DFT results

| formula | space group | system | theory | remark | result |
|---|---|---|---|---|---|
| LaNbO4 | P2/c, No. 13 | - | DFT (PBEsol) | - | a 5.277 angstrom; b-axis lattice constant 5.664 angstrom; c-axis length 5.456 angstrom |
| Fe2Pd6Ag | - | film, in (001) orientation,, roughly 8 angstroms thick, using the ordered phase's crystallographic axes, outermost iron atoms replaced by nickel | DFT (PBEsol) | - | mean nearest-neighbor separation 2.512 angstrom; geometric thickness (center to center of the outermost atoms) 6.237 angstrom; first-neighbor distance from a substitutional site to the film's host atoms 2.419 angstrom |
| SrAg2Te2 | P-3m1 | (11-20) surface, 6.9 Å film | DFT (PBEsol) | - | CBM depth below vacuum 3.02 eV |
| InMnI3 | - | film, in (110) orientation,, roughly 8 angstroms thick, using the ordered phase's crystallographic axes, outermost iodine atoms replaced by chlorine | r2SCAN meta-GGA | - | net magnetic moment μ 1.00 μB/atom |
| OsCd2C6N6 | P-31m | O substituting for N, 1 in 18 | HSE06 hybrid DFT | - | calculated largest eigenvalue gap in the neighborhood of the Fermi level 3.611 eV; calculated highest occupied to lowest unoccupied eigenvalue gap 0.000 eV |
| Pb2CdSSe2(010) surface | Imm2, No. 44 | 8.9-Å-thick slab | r2SCAN meta-GGA | - | ionization energy 4.60 eV |
| Ti3V3Pt2 | R32 | - | r2SCAN+rVV10 | - | DOS near E_F (about ±0.4 eV) 0.789 states/eV per atom; alloy formation enthalpy from the Pm-3n parent compounds Ti3Pt and V3Pt -23.57 meV per atom |
| Hf4C3N | - | film, in (110) orientation,, film thickness ~11 Å, {100}-oriented with respect to the parent cubic axes, Si in place of the outermost C | HSE06 hybrid DFT | - | DOS near E_F (about ±0.2 eV) 0.199 states/eV per atom |
| L10 VPt(101) surface | - | 11.0-Å-thick slab | HSE06 hybrid DFT | doubtful: it includes the strain energy of another functional's geometry | surface formation energy 2.61 J m⁻² |
| HfCo2Al5 | I4/mmm, No. 139 | - | PET-OMat-S (machine-learned potential) | - | Hill-averaged shear modulus G_H 93.90 GPa; isotropic Young's modulus in the Voigt–Reuss–Hill (VRH) scheme 225.7 GPa; elastic stiffness c11 248.4 GPa; elastic stiffness c12 64.99 GPa; elastic stiffness c13 68.69 GPa; elastic stiffness c33 234.5 GPa |
| černýite (Cu2CdSnS4) | - | Ga-on-Sn substitution (Ga_Sn), site fraction 1/4 | r2SCAN meta-GGA | - | a 5.542 angstrom; c-axis length 10.87 angstrom; average bond length at the dopant site (4 nearest neighbors) 2.298 angstrom; ΔV_atom/V_atom -1.649 % |
| NbVMo8Si6 | C2, No. 5 | neutral Si-site vacancy (v_Si) (next to 8 Mo, 1 Nb and 1 V), 32-atom simulation cell | r2SCAN meta-GGA | - | mean outward relaxation of the nearest neighbours around the defect -0.040 angstrom; largest displacement of a host atom 0.156 angstrom |
| LaY2Lu3O9 | Cm, No. 8 | - | r2SCAN meta-GGA | - | calculated largest eigenvalue gap in the neighborhood of the Fermi level 4.133 eV; calculated highest occupied to lowest unoccupied eigenvalue gap 4.133 eV |
| TaW2SnS8 | Imm2, No. 44 | neutral Li interstitial defect (Li_i), 24-atom simulation cell | SOGGA11 | doubtful: the cells may differ in a second way, such as a distortion that only some of them made, so their differences needn't come from the stated change | DOS near E_F (about ±0.4 eV) 0.229 states/eV per atom |
| K2NaCuF6 | Fm-3m, No. 225 | - | DFT (PBEsol) | - | largest on-site spin moment 1.127 μ_B |
| Y2Cr2CSi2(100) surface | C2/m, No. 12 | 4.3-Å-thick slab | HSE06 hybrid DFT | - | DOS near E_F (about ±0.2 eV) 0.298 states/eV per atom; DOS spin polarization near E_F 31.82 %; largest on-site spin moment 3.105 μ_B |
| Sc6Te3SeS2 | C2/m, No. 12 | neutral Sc-on-Te antisite defect (Sc_Te) (site 2 of 2), 36-atom simulation cell | r2SCAN meta-GGA | - | mean outward relaxation of the nearest neighbours around the defect -0.041 angstrom; largest displacement of a host atom 0.375 angstrom |
| MoCuAl4 | P4/mmm | (101) surface, 16.9 Å film | DFT (PBEsol) | - | DOS near E_F (about ±0.2 eV) 0.599 states/eV per atom |
| Hf4NbC2N3 | I4mm, No. 107 | neutral Nb-site vacancy (V_Nb), 50-atom supercell, referenced to the pure elements | MS-B86bl | doubtful: it includes the strain energy of another functional's geometry | formation energy E_f 4.12 eV |
| PdTe5 | P2/m, No. 10 | - | r2SCAN meta-GGA | - | DOS near E_F (about ±0.4 eV) 0.400 states/eV per atom |
| RuPdGa2(110) surface | Fm-3m, No. 225 | 10.7-Å-thick slab | r2SCAN+SOC | - | E_vac − E_F 4.85 eV |
| CrIrCo2 | Cmcm, No. 63 | - | N12 | - | net magnetic moment μ 0.15 μB/atom |
| Tl3ClBr2 | C2/m, No. 12 | S-on-Cl substitution (S_Cl), site fraction 1/5 | r2SCAN meta-GGA | doubtful | substitution energy 2.53 eV |
| LaRhPdIn2(100) surface | P4/nmm, No. 129 | 9.1-Å-thick slab | r2SCAN+rVV10 | - | E_vac − E_F 3.87 eV |